Computed values

1. scheelite-type NaIO₄: HSE06, corrected for spin-orbit coupling calculated bandgap energy 4.11 eV
2. wadeite-type K₂Si₄O₉: DFT-r2SCAN calculated bandgap energy 5.57 eV
3. CrBaO₄ [Pnma]: vdW-DF2 calculated bandgap energy 2.68 eV [experimental value: band gap 2.63 eV]
4. gamma-InSe [R3m]: PBE0 calculated bandgap energy 2.15 eV [experimental value: band gap 1.32 eV (rhombohedral, indirect)]
5. Tl2O [R-3m]: PBE+D3 calculated bandgap energy 0.42 eV
6. Ba2In2Se5 [Pbca], on the r2SCAN+rVV10 structure: G0W0 from r²SCAN calculated bandgap energy 2.83 eV
7. ZnNa₂Ge₂S₆ [Cc], on the r2SCAN structure: DFT-HSE06 calculated bandgap energy 3.50 eV [experimental value: band gap 3.25 eV]
8. layered LiCoO2 [R-3m]: optB86b-vdW calculated bandgap energy 1.10 eV